First-principles data

[transition-state theory on ωB97M-V//r2SCAN+rVV10] monoclinic HfO2(001) (aminated, bridging NH2: 3.8 nm⁻², bridging OH: 3.8 nm⁻²), reaction O-H* + Ru(tmm)(CO)3 → O-Ru(CO)3(tmm·H)* (Ru(tmm)(CO)3 = tricarbonyl(trimethylenemethane)ruthenium), 1.06 nm² cell, gas at 10 Pa (remark: r2SCAN+rVV10 missed its lab check on sticking probabilities; a lower path may exist; a lower, reacted state exists; crowded by its periodic images; the slab has a lower form; with estimated vibrations): log10 of the net rate per site in s⁻¹, ignoring competing reactions (150 °C) = -24.1, log10 of the net rate per site in s⁻¹, ignoring competing reactions (250 °C) = -19.4, log10 of the net rate per site in s⁻¹, ignoring competing reactions (350 °C) = -16.3, log10 of the net rate per site in s⁻¹, ignoring competing reactions (450 °C) = -13.9